DFT results

NbGe<sub>2</sub> in I4/mmm by DFT (r2SCAN) -> volume 16.3 Å³ per atom